First-principles data

Calculations on the (11-20) surface of SrNiCuSi [P-6m2] (8.1 Å film) with HSE yield a work function of 3.37 eV.

With r²SCAN, we obtain for the (11-20) surface of ZrV3C4 [R-3m] (4.5 Å film) a work function of 4.04 eV.

Calculations on the (100) surface plane of Ba₃In₂Ge₂ [Immm, orthorhombic] (d_slab = 11.2 Å) with MS-B86bl yield a work function of 2.92 eV.

With r²SCAN, we obtain for the (001) surface plane of CrFe₂Pd₈ [C2/m, monoclinic] (d_slab = 11.6 Å) (remark: not the ground state) a work function of 4.42 eV.

With HSE, we obtain for the (11-20) surface plane of Mg₂YCu₂Ge₂ [R-3m, rhombohedral] (d_slab = 10.5 Å) (remark: doubtful) a work function of 3.99 eV.

Calculations on the (100) surface of NbPtPd4 [Cmmm] (5.9 Å film) with GGA-PBEsol yield a work function of 4.78 eV.

With r²SCAN, we obtain for the (100) surface plane of LaTiIr₂Ga [I-4m2, tetragonal] (d_slab = 4.1 Å) a work function of 3.55 eV.

With r2SCAN+SOC, we obtain for the (110) surface plane of Ta₂WCu [P4/mmm, tetragonal] (d_slab = 9.2 Å) a work function of 4.80 eV.

Calculations on the (100) surface plane of Ag₂Sn [I4/mmm, tetragonal] (d_slab = 7.3 Å) with HISS+SOC yield a work function of 4.25 eV.

With GGA-PBEsol, we obtain for the (110) surface of Ba4PtAg2 [C2/m] (13.5 Å film) a work function of 2.42 eV.

Calculations on a (110)-cut slab of YPdNiIn (approx. thickness 9 Å, Tl instead of the outermost In) with HISS+SOC yield a work function of 3.46 eV.

With HSE03, we obtain for the (11-20) surface of BaSrPdAl [R3m] (6.6 Å film) a work function of 2.61 eV.

Calculations on the (10-11) surface plane of Ti₂In₂N [R-3m, rhombohedral] (d_slab = 10.8 Å) with LDA yield a work function of 3.23 eV.

With WC, we obtain for scandium substituting for tungsten in a sheet of WMo₂S₆ (1 out of 4) a work function of 5.82 eV.

With r2SCAN+SOC, we obtain for the (100) surface plane of Ga₂Sn₂Bi [P4/mbm, tetragonal] (d_slab = 8.5 Å) a work function of 4.22 eV.

Calculations on the (110) surface of Y4IrAg3 [P4/mmm] (7.4 Å film) with r²SCAN yield a work function of 3.31 eV.